Calculated properties

With r²SCAN+U, we obtain for VCoO3F in No. 7 a density of 4.72 g/cm³ and an energy above competing phases of 35 meV/atom.

With r²SCAN, we obtain for Pt2La2GeSi5 in No. 99 a density of 7.81 g/cm³, an energy above competing phases of 23 meV/atom, a cohesive energy of 5.51 eV/atom and a states at Fermi level of 0.24 per eV per atom.

Calculations on CrMoN2 in P63/mmc with r²SCAN yield a density of 7.90 g/cm³, a cohesive energy of 5.16 eV/atom and a states at Fermi level of 0.38 per eV per atom.

With r²SCAN+rVV10, we obtain for BiEu4SbO in No. 107 a density of 7.94 g/cm³, an energy above competing phases of 0 meV/atom, a cohesive energy of 4.32 eV/atom and a states at Fermi level of 0.08 per eV per atom.

With r²SCAN+D3, we obtain for EuTe in F-43m a density of 4.79 g/cm³ and an energy above competing phases of 412 meV/atom. In experiments on EuTe (phase not stated), the density is 6.48 g/cm³ (298 K, cubic crystals).

Calculations on Au2CaKSb2 in No. 164 with r²SCAN+rVV10 yield a density of 6.99 g/cm³, an energy above competing phases of -12 meV/atom, a cohesive energy of 3.42 eV/atom and a states at Fermi level of 0.23 per eV per atom.

With r²SCAN+U, we obtain for PdNiCs2F6 in No. 225 a density of 5.79 g/cm³ and an energy above competing phases of 25 meV/atom.

With r²SCAN, we obtain for BeGdSi in No. 187 a density of 5.98 g/cm³, an energy above competing phases of -63 meV/atom, a cohesive energy of 4.82 eV/atom and a states at Fermi level of 0.48 per eV per atom.

With r²SCAN, we obtain for Fe4Ca2Sr2O9 in No. 139 a density of 4.82 g/cm³ and a cohesive energy of 5.38 eV/atom.

With r²SCAN, we obtain for gamma-Si3N4 a density of 4.03 g/cm³, an energy above competing phases of 161 meV/atom and a cohesive energy of 5.86 eV/atom. In the lab, it shows a density of 4.03 g/cm³ (γ, spinel). In the lab, Si3N4 (hexagonal) shows a cohesive energy of 5.93 eV per atom (atomization energy from thermochemical data at 298 K).

Calculations on Bi2TeSe2 in No. 156 with r²SCAN+rVV10 yield a density of 7.35 g/cm³, an energy above competing phases of 9 meV/atom and a cohesive energy of 2.98 eV/atom. Experiment gives Bi2TeSe2 (tetradymite structure, R-3m) a density of 7.94 g/cm³ (from X-ray cell).

With r²SCAN+rVV10, we obtain for GaS in No. 166 a density of 3.92 g/cm³ and an energy above competing phases of 6 meV/atom. In the lab, GaS (P63/mmc) shows a density of 3.86 g/cm³ (298 K).